At the r2SCAN+rVV10 level, monoclinic C7H13IO5 in C2 shows an electron DOS effective mass of 10 m_0, a conduction-band effective DOS at 300 K of 8.4e+20 per cm³, an energy offset of the second conduction band from the first of 0.07 eV, a valence-band hole effective mass of 6.9 m_0, a valence-band density-of-states effective mass of 5.1 m_0 and a VB effective density of states at 300 K of 2.9e+20 per cm³. According to r2SCAN+rVV10, LiBaAs in P-6m2 has a bulk modulus B of 38 GPa. According to DFT (r2SCAN), tetragonal Hf1 Mo1 Sn4 in I4/mcm has a 11 component of the elastic stiffness tensor in Voigt notation of 186 GPa, a 12 component of the elastic stiffness tensor in Voigt notation of 56.1 GPa, a 13 component of the elastic stiffness tensor in Voigt notation of 63.1 GPa, a 33 component of the elastic stiffness tensor in Voigt notation of 215 GPa, a 44 component of the elastic stiffness tensor in Voigt notation of 59.4 GPa and a 66 component of the elastic stiffness tensor in Voigt notation of 70.5 GPa. At the hybrid DFT (HSE06) level, monoclinic Bi1 Cl6 Cs1 K2 in C2/c shows a calculated direct gap Eg^dir of 4.80 eV, a calculated band gap with SOC of 3.70 eV and a calculated smallest direct gap including spin–orbit coupling (SOC) of 3.73 eV. At the DFT (r2SCAN) level, LiThAlSi2 in I-4m2 shows a Vzz(Si) of 4.00 ×10²¹ V/m² and a (Vxx − Vyy)/Vzz at the Si site of 0.80. According to DFT (r2SCAN), orthorhombic Ir1 Rh1 Zn6 in Pmm2 has a DOS at the Fermi level (SOC included) of 0.36 per eV per atom and an E_coh with spin-orbit coupling of 2.87 eV atom⁻¹. At the DFT (r2SCAN) level, orthorhombic B2 Gd1 Os2 in Fddd shows a 44 component of the elastic stiffness tensor in Voigt notation of 44.6 GPa, a 55 component of the elastic stiffness tensor in Voigt notation of 47.3 GPa and a 66 component of the elastic stiffness tensor in Voigt notation of 99.4 GPa. At the r2SCAN+rVV10 shifted to the HSE06 gap level, triclinic Mg3[BPO4(OH)3]2·6H2O in P-1 shows a principal refractive index at 589 nm (43° from b) of 1.53, a principal index of refraction at λ = 589 nm with vibration direction 19° from c of 1.55 and a principal refractive index at 589 nm (52° from b) of 1.55. According to DFT (r2SCAN), orthorhombic Ag1 Au1 Y1 in Cmcm has a calculated band gap Eg of 0.00 eV. According to DFT (r2SCAN), cubic Hf2 Mn1 Pd1 in Fm-3m has a minimum hafnium–manganese bond distance d_min of 2.79 Å and a minimum hafnium–palladium bond distance d_min of 2.79 Å. At the DFT (r2SCAN) level, Sc4Ir3Ag in R-3m shows a mean imaginary part of the interband dielectric function from 800 to 2500 nm of 40. According to DFT (r2SCAN), monoclinic Al5 La2 Ni5 in Pm has an electronic DOS at the Fermi energy of 0.63 per eV per atom. At the DFT (r2SCAN) level, orthorhombic Pt2 Rh1 in Cmcm shows an absorption cross section per unit volume of a small sphere in water from 400 to 700 nm of 9.3 μm²/μm³ and an absorption cross section per unit volume of a small sphere in water from 700 to 1350 nm of 2.0 μm²/μm³. At the r2SCAN+U+rVV10 level, monoclinic Cl2 Ni5 O12 Te4 in C2/c shows an effective mass of electrons in the layer plane of 13 m_0, an electron DOS effective mass of 8.2 m_0, a conduction-band effective DOS at 300 K of 5.9e+20 per cm³, an E(next same-spin CB) − E(lowest CB) of 0.11 eV, a valence-band hole effective mass of 8.9 m_0 and a hole mass mh along the layers of 6.2 m_0. According to DFT (r2SCAN), ZrCuGa2 in Cmcm has a 11 component of the elastic stiffness tensor in Voigt notation of 221 GPa, a 12 component of the elastic stiffness tensor in Voigt notation of 71.4 GPa, a 13 component of the elastic stiffness tensor in Voigt notation of 116 GPa, a 22 component of the elastic stiffness tensor in Voigt notation of 205 GPa, a 23 component of the elastic stiffness tensor in Voigt notation of 56.1 GPa and a 33 component of the elastic stiffness tensor in Voigt notation of 223 GPa. At the DFT (r2SCAN) level, Tb3Cu4Ge4 in Immm shows an imaginary dielectric function ε2 (interband only) at 0.5 eV of 35, an imaginary dielectric function ε2 (interband only) at 0.75 eV of 21, an imaginary dielectric function ε2 (interband only) at 1 eV of 14, an imaginary dielectric function ε2 (interband only) at 1.25 eV of 14, an imaginary dielectric function ε2 (interband only) at 1.5 eV of 17 and an imaginary dielectric function ε2 (interband only) at 2 eV of 17. At the DFT (r2SCAN) level, tetragonal Ag4 Cu1 F6 in P4/mnc shows an energy above the hull (EAH) of 53 meV/atom, a cohesive energy of 3.18 eV atom⁻¹ and a D_calc of 6.72 g cm⁻³. According to DFT (r2SCAN), Mg2NiZn in Imm2 has a mean imaginary part of the interband dielectric function from 800 to 2500 nm of 25. At the DFT (r2SCAN) level, tetragonal Bi2 O4 Te1 Y1 in P4/mmm shows a calculated band gap Eg of 0.00 eV. At the r2SCAN+rVV10 level, monoclinic Cl11 Cs1 Hg5 in C2/m shows an average QTAIM atomic volume of Cs of 35.1 Å³, an average QTAIM atomic volume of Hg of 22.1 Å³ and an average QTAIM atomic volume of Cl of 29.3 Å³. According to DFT (r2SCAN), ScHf2Co in Cmcm has a TCW of 20 K. According to hybrid DFT (HSE06), MnWMoO6 in Pc has a calculated band gap Eg of 1.25 eV. At the r2SCAN + SOC level, rhombohedral Be2 Cr1 F8 Tl1 in R-3 shows an orbital moment of Cr for c-axis magnetisation of -0.027 μB and a mL(Cr) with spins along the a direction of -0.027 μB. At the DFT (r2SCAN) level, orthorhombic As2 Co6 Mg1 P2 in Amm2 shows a Co 3d partial density of states at the Fermi level per eV per Co atom of 0.51, an As 4s partial density of states at the Fermi level per eV per As atom of 0.017, an As 4p partial density of states at the Fermi level per eV per As atom of 0.17 and a P 3p partial density of states at the Fermi level per eV per P atom of 0.14.